revPBE gives YMn6Sn2Ge4 (P-6m2) a density of states within about 0.4 eV of the Fermi energy of 0.534 states/eV per atom, a near-E_F spin polarization of -2.36 % and a highest spin moment of any atom of 2.230 μB.
DFT (LDA) gives alpha-SnO (P4/nmm, no. 129) a density of states within about 0.2 eV of the Fermi energy of 0.050 states/eV per atom.